DD-RSH-CAM run on ordered Hf0.5Zr0.5O2 [#2], N dopant on an O site, an ordered alloy, on the 2i site with 1 Hf + 2 Zr + 1 O neighbours at a mean 2.20 Å (remark: this method missed its lab check on levels) finished: FWHM at room temperature of the luminescence from electron capture by a centre of charge 0 = 0.68 eV
HSE06 run on 4H-carborundum [#186], Ti dopant on a C site, on the 2b site with 4 Si neighbours at a mean 1.88 Å (remark: this method missed its lab check on levels) finished: FWHM at room temperature of the luminescence from electron capture by a centre of charge +2 = 0.39 eV
HSE06 run on zinc-blende aluminum monophosphide, C interstitial defect (remark: a lower state may be missing; this method missed its lab check on levels) finished: FWHM at room temperature of the luminescence from electron capture by a centre of charge +1 = 0.39 eV
DD-RSH-CAM run on ZrO2 [P42/nmc], Mn on Zr's site (remark: this method missed its lab check on levels) finished: FWHM at room temperature of the luminescence from electron capture by a centre of charge -1 = 0.93 eV
HSE06 run on ordered Sc0.125Al0.875N [#8], Mg dopant on an Al site, an ordered alloy, on the 2a site with 4 N neighbours at a mean 1.91 Å (remark: not checked against measurements) finished: FWHM at room temperature of the luminescence from electron capture by a centre of charge 0 = 0.57 eV